DFT results

According to RPBE, B₂H₆ adsorbed on the Ru(0001)(2×2)-O surface with O in hcp hollows at 1/4 ML (intact molecule, surface coverage 0.99 nm^-2) (remark: at best metastable, as a reacted form is lower in r2SCAN+rVV10) has a d_min(H_ads-Ru_surf) of 1.92 angstrom.

According to scalar-relativistic r2SCAN, an isolated Nb⁰–In⁰ atom pair (for the lowest-energy unrestricted determinant found) has a ⟨S²⟩ value at R = 1.4 Å of 2.10, a ⟨S²⟩ value at R = 1.5 Å of 2.10, a ⟨S²⟩ value at R = 1.6 Å of 6.06, a ⟨S²⟩ value at R = 1.8 Å of 2.05, a ⟨S²⟩ value at R = 2 Å of 12.01 and a ⟨S²⟩ value at R = 2.2 Å of 12.01.

At the rev-vdW-DF2//r2SCAN+rVV10 level, the ligand transfer F* + Si(CH3)4 → CH3* + SiF(CH3)3, which hands CH3 to a top La atom (originally bonded to 9 F) on LaF₃(0001) surface (lateral cell area of 1.33 nm²) (remark: not checked against measurements; other bonds change too) shows a reaction energy from the separated reactants to the separated products of 1.38 eV and an energy of the adsorbed product state with respect to the separated reactants of 1.42 eV.

At the PBEsol on HSE06 geometries level, the mean line of the regular O atoms inside the amorphous SiO2 in a stack of SiO2 on Si(111) (model 2) (remark: one small model of the interface) shows a standard deviation of the site-resolved initial-state O 1s XPS shifts of 0.12 eV.

According to DFT-LDA, the antipolar Pbca phase of HfO₂ with 3.12% of the cations replaced by Al, another 3.12% by Sc and 1.56% of the O atoms removed for charge compensation (zero stress, one Hf₃₀AlScO₆₃ special quasirandom structure (SQS)) (remark: not checked against measurements) has a relative energy with respect to the ferroelectric Pca2_1 phase of -14.8 meV per formula unit.

At the r2SCAN-D4//ωB97X-D3(BJ) level, the dissociation of an isolated ZrOI₂ molecule into ZrI₂ and O⁻ upon capture of a free electron (remark: not checked against measurements) shows a thermodynamic threshold (T = 0 K) of 6.12 eV.

At the r2SCAN+rVV10 level, an N dangling bond (backed by three Ga) near the interface of Si3N4 on GaN(1-100) (1.0 Å into the GaN from interface 2, total charge 0, reaction: N• + H2 → N-H + H) (remark: one path at one site in one model; the start was held apart, and is no minimum; not checked against measurements) shows an energy change of the reaction (products minus reactants) of -1.02 eV.

At the PBEsol on HSE06 geometries level, As on Si's site next to a vacancy of Si in 4H-SiC (P63mc) (4H polytype, charge -1, spin 1, on the quasi-cubic site of Si and the quasi-cubic site of Si, about C1 symmetry) (remark: such values missed their lab check; not corrected for spin contamination; D's sign means little) shows a DSS of -1736 MHz and a magnitude of the spin-spin contribution to the fine-structure parameter E of 535 MHz.